{"compound": "a-Al2O3 with a surface OH coverage of 7.2 per nm²", "system": "reaction [C5H7O2]* + AlMe2(OiPr) → Me* + [C5H7O2]AlMe(OiPr)* (AlMe2(OiPr) = isopropoxodimethylaluminium) at a full inhibitor layer of acetylacetone (enol) (bound by Hacac + OH* → C5H7O2* + H2O; 3.6 per nm²), 1.11 nm² cell", "method": "ωB97M-V//r²SCAN+rVV10", "remark": "not checked against measurements; a product has no bond to the surface, and might desorb; one patch of a glass that a learned potential made; the slab has a lower form", "reaction energy (from the separated reactants to the adsorbed products) [eV]": -2.36}
{"compound": "gaseous CoCp(CO)", "system": "name: carbonyl(cyclopentadienyl)cobalt", "method": "B2GP-PLYP-D3(BJ)//ωB97X-D3(BJ)", "remark": "the singlet is spin-contaminated, so the true gap is probably about twice this", "electronic energy of the singlet relative to the triplet [eV]": 0.45}
{"compound": "ordered Ga0.125Al0.875N", "space_group": "Cm", "system": "Cr_i, an ordered alloy", "method": "DFT-HSE06", "remark": "a lower state may be missing; a further charge may be stable; this method missed its lab check", "highest stable charge [e]": 3, "lowest stable charge [e]": 0.00}
{"compound": "CoSi (cobalt silicide)", "space_group": "P213", "system": "S_i", "method": "r²SCAN + defect scattering theory", "remark": "not checked against measurements; only the initial slope, as a whole at.% may add far less; may not be converged with the cell's size; a host atom left its site as it relaxed", "residual resistivity in the dilute limit [μΩ cm per at.%]": 2170}
{"compound": "pseudomorphic Co on Cu(111)", "method": "RPBE", "remark": "the same calculation in r2SCAN+rVV10 missed its lab check on wetting", "energy per atom to add monolayer 1 from the unstrained bulk metal (negative if it wets) [eV]": 0.53, "energy per atom to add monolayer 2 from the unstrained bulk metal [eV]": -0.13, "energy per atom to add monolayer 3 from the unstrained bulk metal [eV]": 0.12, "change in surface energy from the first monolayer, against the bulk metal [J/m²]": 1.46, "binding energy per atom of the first monolayer against free atoms (positive if bound) [eV]": 3.82, "energy per atom to bury the first monolayer under the substrate's top layer [eV]": -0.19}
{"compound": "amorphous InGaZnO4 (cooled at 3 K/ps)", "system": "Ga atom (bonded to 5 O; 3.47 Å from the defect) at interstitial H (charge +1; as a hydroxyl; nearest metals Ga at 2.5 Å, Zn at 2.7 Å, Zn at 2.7 Å, In at 2.8 Å and Zn at 2.8 Å)", "method": "DFT-r2SCAN", "remark": "not checked against measurements; a learned potential made the glass; without the cell's charged background, about 0.2 eV higher per unit of positive charge; with the core hole its sign may differ", "initial-state Ga 1s binding-energy shift (relative to its element's mean in the defect-free film) [eV]": 0.11, "initial-state Ga 1s binding-energy shift (relative to the same atom without the defect) [eV]": 0.06}
{"compound": "gas-phase silylation Ti(N(CH3)2)3Cp + Si2H6 → Ti(N(CH3)2)2(SiH3)Cp + SiH3N(CH3)2", "method": "ωB97M-V//ωB97X-D3(BJ)", "remark": "not checked against measurements", "activation enthalpy at 298 K (from separated reactants, singlet path) [kJ/mol]": 114.7}
{"compound": "isolated neutral He–Sn diatomic system", "system": "lowest electronic state found, head-on collision, by centre-of-mass energy", "method": "scalar-relativistic MP2", "remark": "not checked against measurements", "distance of closest approach (at 1000 eV) [Å]": 0.2832, "distance of closest approach (at 3000 eV) [Å]": 0.1605}
{"compound": "GaP (gallium phosphide)", "system": "Cl_P", "method": "DD-RSH-CAM", "distance from the Cl atom to its nearest neighbour, Ga (charge +2) [Å]": 2.58, "displacement of the Cl atom from the lattice site (charge +2) [Å]": 0.06, "distance from the Cl atom to its nearest neighbour, Ga (charge 0) [Å]": 2.36, "displacement of the Cl atom from the lattice site (charge 0) [Å]": 0.97, "distance from the Cl atom to its nearest neighbour, Ga (charge -2) [Å]": 2.25, "displacement of the Cl atom from the lattice site (charge -2) [Å]": 1.39}
{"compound": "a-In–Ga–Zn–O with cation ratio In:Ga:Zn = 1:3:2", "system": "O atom (neighbours Zn at 1.89 Å (which has 4 O), In at 2.03 Å (6 O), In at 2.18 Å (5 O)), defect-free, quenched sample 1, 1 eV broadening, energy scale calibrated to ZnO's measured peak", "method": "r²SCAN with half a core hole", "remark": "not checked against measurements; a learned potential made the glass", "peak cross-section of the O K-edge absorption (1st of 5 peaks) [Mb]": 0.93, "peak cross-section of the O K-edge absorption (2nd of 5 peaks) [Mb]": 0.86, "peak cross-section of the O K-edge absorption (3rd of 5 peaks) [Mb]": 0.76, "peak cross-section of the O K-edge absorption (4th of 5 peaks) [Mb]": 0.96, "peak cross-section of the O K-edge absorption (5th of 5 peaks) [Mb]": 0.41}
{"compound": "hexagonal La2O3", "space_group": "P-3m1", "system": "Va_O, charge -2, spin 1, on the O site with 4 La at a mean 2.39 Å, about C3v symmetry, nucleus: O with 4 La at 2.35 to 2.48 Å, 7.78 Å from the atom with the most spin", "method": "DFT-HSE06", "principal ¹⁷O hyperfine value (smallest in size) [MHz]": 2.25, "principal ¹⁷O hyperfine value (middle in size) [MHz]": 2.25, "principal ¹⁷O hyperfine value (largest in size) [MHz]": 2.75, "core-polarization part of the isotropic ¹⁷O hyperfine coupling [MHz]": -0.07}
{"compound": "first transition state (TS1) for HF2⁻ attack on Si(GeH3)2(OH)-GeH3 (a cluster representing SiGe) leading to Si–Ge bond rupture in water", "system": "3 further explicit waters, etchant at 1 mol/L, associative path; at this point: Si-F forms and 2 H transfers", "method": "B3LYP-D4/C-PCM", "Si-Ge distance (bond to the leaving group) [Å]": 2.445, "magnitude of the imaginary frequency [cm-1]": 134, "Si-F distance (forming bond) [Å]": 2.170, "angle between the forming bond and the bond to the leaving group [degrees]": 178}
{"compound": "gas-phase ion-pair formation e⁻ + SnMe2(iPr) → SnMe2⁻ + iPr⁺ + e⁻", "method": "ωB97M-V//ωB97X-D3(BJ)", "remark": "not checked against measurements", "thermochemical threshold energy at 0 K [eV]": 7.86}
{"compound": "bond-breaking step that turns adsorbed CH3CH(CH3)NCCHNC(CH)CH3 into adsorbed CH3CH(CH3)NCCHNC(C)CH3 plus hydrogen adatom on Al/Co-terminated CoAl(110)", "method": "optB88-vdW//rev-vdW-DF2", "remark": "not checked against measurements; the program warned about an electronic state", "reaction energy (each species adsorbed separately) [eV]": 0.01}
{"compound": "W (110), bare", "system": "MoCl5 adsorbed on a full inhibitor layer of (dimethylamino)dimethyl(octyl)silane (bound by SiMe2(nOct)(NMe2) → SiC11H26N* + CH3*; 1.3 per nm²), 1.48 nm² cell", "method": "transition-state theory on r²SCAN+rVV10", "remark": "not checked against measurements; the inhibitors move aside, over an unknown barrier; with estimated vibrations", "Arrhenius activation energy of molecular desorption (400 °C) [eV]": 5.88, "log10 of the prefactor of molecular desorption in s⁻¹ (400 °C)": 18.7, "log10 of the rate constant of molecular desorption in s⁻¹ (250 °C)": -38.0, "log10 of the rate constant of molecular desorption in s⁻¹ (400 °C)": -25.4, "log10 of the rate constant of molecular desorption in s⁻¹ (550 °C)": -17.4}
{"compound": "β-ZrF4(100)", "system": "reaction Zr* + 4 F* + 3 CH4(g) → Zr vacancy + ZrF(CH3)3(g) + 3 HF(g) at a top Zr atom (originally bonded to 6 F), 1.54 nm² cell", "method": "ωB97M-V//r²SCAN+rVV10", "remark": "r2SCAN+rVV10 missed its lab check on which materials etch", "overall reaction energy per atom removed [eV]": 10.77}
{"compound": "gas-phase ion-pair formation e⁻ + TaF5(SMe2) → TaF4(SMe2)⁺ + F⁻ + e⁻", "method": "r²SCAN-D4//ωB97X-D3(BJ)", "remark": "not checked against measurements", "thermochemical threshold energy at 0 K [eV]": 9.27}
{"compound": "gas-phase reaction cod → cyclo[CCCH2CH2CHCHCH2CH2] + H2", "system": "cod: 1,5-cyclooctadiene", "method": "RPBE//PBE0-D3(BJ)", "remark": "not checked against measurements", "reaction enthalpy at 298 K [kJ/mol]": 181.1}
{"compound": "Si", "system": "Pt_Si-F_i complex, charge 0, spin 1/2, about Cs symmetry, nucleus: Pt with 4 Si at 2.25 to 2.35 Å, part of the defect and with the most spin", "method": "DD-PBE0 on HSE06 geometries", "remark": "transition-metal guests' couplings missed their lab check; sensitive to the k-mesh; the orbital term is left out, and may be large", "axial ¹⁹⁵Pt hyperfine coupling b (A∥ = a + 2b) [MHz]": 251}
{"compound": "GaN (gallium nitride)", "system": "H_i, charge 0, spin 1/2, about C3v symmetry, nucleus: H with 3 Ga at 2.05 Å and 3 N at 2.14 Å, part of the defect and with the most spin", "method": "r²SCAN on HSE06 geometries", "remark": "this charge is never the stable one", "isotropic ¹H hyperfine coupling a [MHz]": 1185, "axial ¹H hyperfine coupling b (A∥ = a + 2b) [MHz]": 0.76, "net spin on the atom (in its Voronoi cell) [electrons]": 0.551}
{"compound": "oxidation of the Si-Si bond in the silicon cluster model Si(SiH3)2(OH)-SiH3 by aqueous H2O2/HF", "system": "3 further explicit waters, etchant at 1 mol/L, its parts already together, one-step oxidation", "method": "PBE0-D3(BJ)/SMD//B3LYP-D4", "remark": "this method missed its lab check", "Gibbs energy barrier at 25 °C (largest rise from the reactants or any minimum reached first) [kJ/mol]": 91.1, "log10 of the Eyring rate per bond in s⁻¹ (25 °C, 1 mol/L of preassociated etchant)": -3.2}
{"compound": "Cu substituting for one Al atom at a depth of 2.1 Å in Al/Ni-terminated NiAl(110)", "method": "rev-vdW-DF2", "remark": "this method missed its lab check on pure metals", "substitution energy (Cu taken from solid Cu, Al returned to solid Al) [eV]": 1.24, "segregation energy (from the like site 4.2 Å deep, negative if this site is favored) [eV]": 0.16}
{"compound": "β-Si3N4(0001) (NH2: 6.0 nm⁻², NH: 6.0 nm⁻²)", "system": "band of the bend of NH bonded to two Si (the 2nd highest in wavenumber of 4 such; one mode per cell) at the reacting site after the step N-H* + Si(nPr)Cl3 → N-Si(nPr)Cl2* + HCl, 1.5 nm² cell", "method": "rev-vdW-DF2", "remark": "not checked against measurements; the product may have lower forms", "infrared intensity (per cell, field normal to the surface) [km/mol]": 1.1}
{"compound": "trimethyl(pyrrolidino)silane adsorbed on bare Ru(0001)", "system": "coverage 0.99 per nm², intact", "method": "r²SCAN+rVV10", "deformation energy of the surface [eV]": 0.11, "deformation energy of the adsorbate [eV]": 0.39, "interaction energy of the deformed adsorbate and surface [eV]": -1.99, "nonlocal dispersion term of the adsorption energy [eV]": -0.92}